First-principles data

crystal & space group & system & functional & calculated energy band gap [eV] \\
\hline
Sr2PdGe & Amm2 & on the lattice of Ba2PdGe & LDA+SOC & 0.00 \\